Calculations on Sn_Hf-Lu_Hf in m-hafnium oxide (charge +1, spin 1, about C1 symmetry, nucleus: O with 3 Hf at 2.05 to 2.21 Å, 2.58 Å from the atom with the most spin) with r2SCAN on HSE06 geometries yield an oxygen-17 quadrupole coupling constant (QCC) of -2.33 MHz and a Voronoi atomic spin population ρ of 0.118 electrons.

With r2SCAN on HSE06 geometries, we obtain for N_O-Mg_Al in sapphire (alumina) (charge +1, spin 1/2, about C1 symmetry, nucleus: O with 4 Al at 1.84 to 2.01 Å, 2.59 Å from the atom with the most spin) an oxygen-17 quadrupole coupling constant (QCC) of 2.06 MHz and a Voronoi atomic spin population ρ of 0.044 electrons.

Calculations on Li_i-Be_Ga in beta-gallium oxide (charge +1, spin 1/2, on the Ga site with 4 O at a mean 1.84 Å, about Cs symmetry, nucleus: O with 1 Li at 1.97 Å and 2 Ga at 2.07 to 2.08 Å, with the most spin) with r2SCAN on HSE06 geometries yield an oxygen-17 quadrupole coupling constant (QCC) of -13.1 MHz and a Voronoi atomic spin population ρ of 0.760 electrons.

With r2SCAN on HSE06 geometries, we obtain for Mg on Zr's site next to Ta on Zr's site in monoclinic ZrO2 (P21/c) (charge 0, spin 1/2, about C1 symmetry, nucleus: O with 3 Zr at 2.06 to 2.22 Å, 2.64 Å from the atom with the most spin) (remark: this charge is never the stable one) an oxygen-17 quadrupole coupling constant (QCC) of -1.61 MHz and a Voronoi atomic spin population ρ of 0.080 electrons.

Calculations on Ti_Hf-C_O in ordered Hf0.5Zr0.5O2 (Pc) (polar orthorhombic phase, Hf and Zr in alternate (001) planes, charge -1, spin 1/2, on the O site with 2 Hf and 1 Zr at a mean 2.11 Å, about C1 symmetry, nucleus: O with 1 Hf at 2.07 Å, 2 Zr at 2.08 to 2.19 Å and 1 Ti at 2.42 Å, 2.79 Å from the atom with the most spin) with r2SCAN on HSE06 geometries (remark: this charge is never the stable one) yield an oxygen-17 quadrupole coupling constant (QCC) of -1.45 MHz and a Voronoi atomic spin population ρ of 0.034 electrons.

Calculations on N_O-Hf_Ge in α-quartz germanium dioxide (P3121) (charge +1, spin 1, about C1 symmetry, nucleus: O with 1 Ge at 1.73 Å and 1 Hf at 1.90 Å, 2.88 Å from the atom with the most spin) with r2SCAN on HSE06 geometries yield an oxygen-17 quadrupole coupling constant (QCC) of -4.56 MHz and a Voronoi atomic spin population ρ of 0.017 electrons.

With r2SCAN on HSE06 geometries, we obtain for Ga_Si-As_Si in α-quartz silica (P3221) (charge -1, spin 1/2, about C1 symmetry, nucleus: O with 1 Si at 1.62 Å and 1 As at 1.84 Å, 1.84 Å from the atom with the most spin) (remark: this charge is never the stable one) an oxygen-17 quadrupole coupling constant (QCC) of -5.52 MHz and a Voronoi atomic spin population ρ of 0.236 electrons.

With r2SCAN on HSE06 geometries, we obtain for H_i-Si_Hf in zircon-type hafnium silicate (charge 0, spin 1/2, about C1 symmetry, nucleus: O with 2 Si at 1.66 to 1.68 Å and 1 Hf at 2.31 Å, 1.68 Å from the atom with the most spin) (remark: this charge is never the stable one) an oxygen-17 quadrupole coupling constant (QCC) of -4.84 MHz and a Voronoi atomic spin population ρ of 0.040 electrons.